DFT results

Crystal	Symmetry	Method	States at the Fermi level [per eV per atom]
LaPdZn₂Al	Imm2, No. 44	r²SCAN	0.69
Sc2Zr4Al3N3	C2/c	r²SCAN	0.28
Ho₃Ag₄Sn₄	Immm, No. 71	r²SCAN	0.21
Zr2FeRh	P4/mmm	r²SCAN	0.56
CaCo2Ga9	P6/mmm	r²SCAN	0.15
W2MoB	Cmcm	r²SCAN	0.51
Ba₃Cu₄Si₄	C2/m, No. 12	r²SCAN	0.56
Ni(NO₃)₃	Ima2, No. 46	r2SCAN+U	0.13
Ca₅ScMg₆	Immm, No. 71	r²SCAN	0.77
HfRhIrZn	F4̄3m, No. 216	r²SCAN	0.11
Y₃Cu₃Ga₈	Immm, No. 71	r²SCAN	0.29
LaRuIn	C2/m, No. 12	r²SCAN	0.54